First-principles data

Within rev-vdW-DF2, WCl3(ads) on Si-terminated WSi2(112), tetragonal phase (remark: this method missed its lab check) is found to have a binding energy to the surface (negative if bound) of -5.31 eV and an E_form (ref. W(s), HCl(g), H2(g)) of -3.34 eV.

Within r2SCAN, a Ga atom (bonded to 4 O; 3.73 Å from the defect) at interstitial H (charge -1; as a hydroxyl; nearest metals Ga at 2.3 Å, In at 2.5 Å, In at 2.7 Å, In at 2.9 Å and Zn at 3.2 Å) in non-crystalline In–Ga–Zn oxide with [In]:[Ga]:[Zn] = 2:2:1 (remark: not checked against measurements; a learned potential made the glass; metals trap two of the electrons, and in HSE06 such forms are almost never as stable as charge +1; without the cell's charged background, about 0.2 eV higher per unit of positive charge; with the core hole its sign may differ) is found to have an initial-state Ga 1s core-level binding energy shift relative to the Ga average in the defect-free film of 0.39 eV and an initial-state ΔBE(Ga 1s) vs. the same atom without the defect of -0.15 eV.

Within transition-state theory on r2SCAN+rVV10, tetrakis(dimethylamido)hafnium adsorbed on a full inhibitor layer of butylphosphonic acid (bound by BuPO3H2 + OH* → PC4H10O3* + H2O; 4.5 per nm²) on hydroxylated monoclinic ZrO2(-111), with 4.5 bridging OH per nm² (1.33 nm² cell, gas at 10 Pa) (remark: not checked against measurements; the reference layer relaxed to a lower form; with estimated vibrations) is found to have a log10 of the equilibrium fractional coverage by the intact molecule at 250 °C, ignoring reactions of -8.7.

Within PBEsol, interstitial H in cubic BAs in F-43m (in the lowest form on its migration path) (remark: not checked against measurements) is found to have a relaxation volume in charge state -1 with the Fermi level at the valence band maximum of 5.6 Å^3 and a defect relaxation volume in charge state -1 at EF = E_CBM of 6.7 Å^3.

Within r2SCAN+rVV10, the reaction Hf(NMe2)4 → C8H23HfN4* + H* (by C-H scission, on the surface's metal atoms; Hf(NMe2)4 = tetrakis(dimethylamido)hafnium) at a full inhibitor layer of butanal (bound by butanal → C4H7O* + ½ H2; 5.6 per nm²), less one molecule per cell, on pristine TiN(100) (simulation cell cross-section 1.78 nm²) (remark: not checked against measurements) is found to have a final-state energy with products adsorbed, relative to reactants at infinite separation of 1.41 eV.

The complex formed by carbon on the nitrogen site and boron on the silicon site in β-silicon nitride in P6_3/m (charge -1, spin 1/2, on the N site with 3 Si at a mean 1.73 Å, about Cs symmetry, nucleus: N with 3 Si at 1.73 to 1.74 Å, 2.86 Å from the atom with the most spin, mean of 2 alike) was studied in r2SCAN on HSE06 geometries, where its ¹⁴N quadrupole coupling constant e²qQ/h equals -2.04 MHz and its net unpaired spin inside the atomic Voronoi polyhedron equals 0.054 electrons.

Within rev-vdW-DF2, the reaction SiF3CH3* → SiF2CH3* + F* on Ru/Si-terminated CsCl-type RuSi(110) (remark: this method missed its lab check) is found to have an ETS − EIS, with the adsorbed reactant as initial state of 1.12 eV and a transition-state energy relative to the gas-phase reactant of 0.84 eV.

Within r2SCAN ΔSCF on r2SCAN+rVV10 geometries, an O atom (bonded to 2 H, and to Al of the surface; donating an H bond to O) of intact adsorbed H2O on amorphous Al2O3 surface at a coverage of 7.2 OH per nm² (θ = 0.90 nm⁻²) (remark: not checked against measurements; one small patch, and a learned potential made the glass; the surface is metastable, as it has a lower form) is found to have an O 1s binding energy shift relative to O bonded to 2 H in gas-phase H2O of -1.67 eV, an O 1s BE shift, initial-state part (reference: O bonded to 2 H in gas-phase H2O) of 0.44 eV and a screening contribution to the O 1s binding energy shift with respect to O bound to 2 H atoms in gaseous H2O of -2.11 eV.

Within RPBE//rev-vdW-DF2, Al(N(CH3)2)Cl2 adsorbate on RhAl(110) with mixed Al/Rh termination (remark: the same calculation in rev-vdW-DF2 missed its lab check) is found to have a binding energy to the surface (negative if bound) of -1.00 eV and an energy of formation from Al(s), CH4(g), NH3(g), HCl(g) and H2(g) of -0.98 eV.

Within rev-vdW-DF2, SiICH2CHCH2 adsorbed on Co/Si-terminated CoSi(100) is found to have a Bader charge on the adsorbate (net) of -0.07 e, an adsorption-induced work function change at a coverage of one adsorbate per 1.17 nm² of -0.37 eV and a highest harmonic vibrational frequency of the adsorbate of 3077 cm-1.

Within DLPNO-CCSD(T)/CBS//B3LYP-D4 plus ωB97M-V/SMD solvation with no outer waters and a literature proton hydration energy, the aqueous equilibrium [NbO(OH)4(H2O)]⁻ ⇌ [NbO2(OH)3]²⁻ + H2O + H⁺ (remark: the same calculation in ωB97M-V/SMD missed its lab check; the method's mean absolute error on like measurements is 4.4 log units) is found to have an acidity constant pK_a at 25 °C of 14.9.

P substituting for Si at the (113) twin boundary in C54 TiSi2 (2.79 solute atoms per nm², with a the shortest axis and c the longest) was studied in r2SCAN + Landauer transport (remark: this method missed its lab check on pure metals' clean boundaries; may not be converged), where its ΔRA relative to the clean boundary equals 0.28 fΩ m², its AR equals 1.96 fΩ m², its 1 − T̄ (T̄ = mean electron transmission probability) equals 54.0 % and its area-normalized Landauer conductance equals 0.2762 ×10¹⁵ S/m².

Within ωB97M-V/SMD//B3LYP-D4, the transition state in the aqueous cleavage of the P-O bond of PO(OH)2-OSi(OH)3 (a cluster model of phosphosilicate glass) by H3PO4 (3 further explicit waters, etchant at 1 mol/L, direct path with no adduct; at this point: P-O forms, P-O breaks and H transfer) is found to have an intrinsic atomic orbital (IAO) charge on the P center of 2.15 e, an IAO charge on the leaving O of -0.92 e and a Wiberg bond index of the forming P–O bond of 0.15.

An O atom (bonded to 2 Ga and 1 Zn at 1.84 to 1.94 Å) in amorphous In-Ga-Zn oxide (In:Ga:Zn = 2:3:1) (defect-free, quenched sample 1) was studied in LAK on r2SCAN geometries (remark: such values missed their lab check; a learned potential made the glass), where its ¹⁷O quadrupole coupling constant (C_Q) equals 4.20 MHz.

the fcc Cu(111) / D022 Al3V(112) junction (listed from the bottom up, matched at 19:4 surface cells, strained by up to 2%, each crystal's close-packed rows turned from the last one's by 23°) was studied in RPBE (remark: the same calculation in r2SCAN missed its lab check; an idealized interface), where its work of adhesion between the lower Cu and the upper Al3V equals 2.10 J/m^2.

Within r2SCAN+rVV10, H2 adsorbed on a clean amorphous InGaZnO4 surface (0.86 intact molecules per nm²) (remark: one small patch, and a learned potential made the glass) is found to have a Bader charge on the adsorbate (net, positive for electron loss) of 0.03 e and a ΔE_vac on adsorption of -0.18 eV.

Within ωB97X-D3(BJ), gaseous Si(SiH3)3⁻ (singlet, anion of: tris(silyl)silicon) is found to have a ZPE of 2.049 eV.

a wurtzite Ga0.67Sc0.33N(0001) thin-film capacitor with its top and bottom Pt(111) electrodes shorted together (single-domain film of 8 cation layers, minority cations ordered in zigzag chains, sharp interfaces, fcc Pt electrodes strained to the film lattice) was studied in RPBE on r2SCAN+rVV10 geometries (remark: the same calculation in HSE06 missed its lab check), where its φBn at the interface where P points from the electrode into the film equals 1.92 eV, its Schottky barrier for electrons ΦBn (P toward the contact) equals 2.18 eV, its hole barrier height for polarization directed away from the interface equals 1.27 eV and its hole barrier height for polarization directed toward the interface equals 1.01 eV.

Within rev-vdW-DF2, the reaction MoO2F2(g) + 3/2 N2H4(g) → Mo(s) + 3/2 N2(g) + 2 H2O(g) + 2 HF(g) (remark: this method missed its lab check, putting depositions too far uphill) is found to have a ΔE_rxn (electronic) of 0.11 eV, a reaction free energy at 200 °C with each gas at 1 bar of -2.06 eV, a reaction free energy at 300 °C with each gas at 1 bar of -2.46 eV and a reaction free energy at 400 °C with each gas at 1 bar of -2.87 eV.

Interstitial N in AlSb in F-43m was studied in r2SCAN+rVV10 with HSE06 band edges (remark: a lower state may be missing; such peaks were too low in GaN), where its emission peak energy for radiative electron capture in charge state 0 equals 0.62 eV.

Within r2SCAN+rVV10, Mg+Ta co-substituted AlN in the zinc blende structure (cation site fractions: Mg 4.17%, Ta 2.08%) (zero external stress, random alloy modelled by one Al45Mg2TaN48 SQS) is found to have an effective coordination number of nitrogen of 4.0 and a mean bond length of nitrogen atoms of 1.897 Å.

Within r2SCAN, a Si dangling bond (backed by three N) near the interface of Si3N4 on the polar faces of Al0.25Ga0.75N (1.0 Å into the amorphous Si3N4 from interface 2, the N face, (000-1), of Al0.25Ga0.75N against Si3N4, total charge +1, reaction: Si-H + H on an anion → bare Si + H2) (remark: one path at one site in one model; not checked against measurements) is found to have a forward reaction barrier of 1.84 eV.

the reaction Ta(N(CH3)2)5(g) + 4 [Al(CH3)2Cl]2(g) + 2 H2(g) → Al3Ta(s) + Al(CH3)3(g) + 4 Al(CH3)Cl2(g) + 5 CH3NCH2(g) + 9 CH4(g) was studied in ωB97M-V with measured sublimation enthalpies and rev-vdW-DF2's formation energy of the solid (remark: this method missed its lab check), where its enthalpy of reaction at 298 K equals 5.99 eV.

Within r2SCAN + Boltzmann transport with a constant relaxation time, HfPdSi in Pnma (r2SCAN structure, axes b < a < c) (remark: this method missed its lab check on Hall coefficients for a constant mean free path; its Fermi surface is small, so slight doping could change this greatly; the mean Hall coefficient's sign depends on the scattering that is assumed) is found to have an ordinary Hall coefficient R0 at 295 K in a weak field parallel to a (negative for electron-like carriers) of -96.0 ×10⁻¹⁰ m³/C, a weak-field ordinary Hall coefficient at 295 K with the magnetic field along the b axis of 73.4 ×10⁻¹⁰ m³/C, a low-field ordinary Hall coeff. (295 K, B ∥ c, n-type negative) of 2.49 ×10⁻¹⁰ m³/C and an orientation-averaged normal Hall coefficient at 295 K (low field, negative for n-type conduction) of -6.72 ×10⁻¹⁰ m³/C.

Within r2SCAN ΔSCF on HSE06 geometries, an O atom (bonded to 1 Al at 1.82 Å and 2 Ga at 1.84 to 1.89 Å; 0.3 Å into the amorphous InGaZnO4 from the interface) in a stack of a-Al2O3-coated a-InGaZnO4 (remark: atoms' shifts narrowly missed their lab check; one small model of the interface) is found to have an O 1s binding energy shift relative to the average inside the amorphous InGaZnO4 of 0.05 eV.

Within harmonic transition-state theory on r2SCAN+rVV10//rev-vdW-DF2, CH3C(CH)CH3* dissociation to CH3C(C)CH3* + H* at the (110) surface of tungsten (remark: the same calculation in rev-vdW-DF2 missed its lab check on barriers) is found to have a log10 of the rate constant of the forward reaction in s⁻¹ at 200 °C of 10.4, a log10 of the rate constant of the forward reaction in s⁻¹ at 300 °C of 10.9, a log10 of the rate constant of the forward reaction in s⁻¹ at 400 °C of 11.3 and a log10 of the backward rate constant in site⁻¹ s⁻¹ at 300 °C and unit coverages of 4.3.

a free-standing (001) film of 6 cation layers cut from monoclinic (P21/c) HfO2 (at -3% biaxial strain, bare) was studied in r2SCAN on r2SCAN+rVV10 geometries (remark: not checked against measurements), where its E_surf (mean of both faces, relative to the equally strained crystal) equals 1.60 J/m^2, its energy with respect to strain-free monoclinic bulk (P21/c) equals 512.8 meV per cation, its energy of the corresponding bulk at the same strain with respect to unstrained monoclinic (P21/c) bulk equals 99.1 meV per cation and its magnitude of the vacuum potential step across the slab equals 0.00 eV.

gaseous SeH(SH) (name: hydrido(sulfanyl)selenium) was studied in ωB97M-V//ωB97X-D3(BJ), where its Se 4p weight in the excess-electron MO of the relaxed anion equals 51 %, its S 3p weight in the excess-electron MO of the relaxed anion equals 45 % and its RMS orbital radius of the additional electron in the relaxed negative ion equals 2.2 Å.

Within harmonic transition-state theory on rev-vdW-DF2, the reaction NiCp(NO)* → Ni(Cp)* + NO* on Ni/Si-terminated NiSi(010) (axes b < a < c) (remark: this method missed its lab check on barriers) is found to have a log10 of the rate constant of the forward reaction in s⁻¹ at 200 °C of 9.9, a log10 of the rate constant of the forward reaction in s⁻¹ at 300 °C of 10.5, a log10 of the rate constant of the forward reaction in s⁻¹ at 400 °C of 10.8, a log10 of the backward rate constant in site⁻¹ s⁻¹ at 300 °C and unit coverages of 4.8 and a log10 of the reactive sticking coefficient at 300 °C of 0.0.

Within r2SCAN+rVV10, tetragonal (P42/nmc) Hf0.5Zr0.5O2 with C on 6.25% of the cation sites (stress-free, one quasi-random Hf15Zr15C2O64 cell) (remark: the tetragonal cell is distorted, and is tetragonal only on average) is found to have an effective coordination number of oxygen of 3.1 and a mean bond length of oxygen atoms of 2.053 Å.

Within r2SCAN+rVV10, an Zn(0001) substrate with a pseudomorphic Fe coating (2-layer film) is found to have a work function (WF) of 5.11 eV, a nearest-neighbour distance between first-layer atoms and substrate Zn atoms of 2.62 Å, a first-layer Bader charge per atom of 0.06 e, an absolute value of the Hirshfeld-projected spin moment per atom, top layer of 2.91 μ_B and a first moment of the top layer's d-projected DOS relative to EF of -1.14 eV.

Within r2SCAN+rVV10, H2O2 adsorbed on the clean Ir(111) surface (coverage 0.98 per nm², reacted: split into OH2 (on Ir) and O (on Ir), 1 O-O and 1 O-H bonds opened and 1 O-H bond formed) (remark: this method missed its lab check; other products may be lower) is found to have an E_ads for reactive adsorption from the gas phase (negative if exothermic) of -3.60 eV.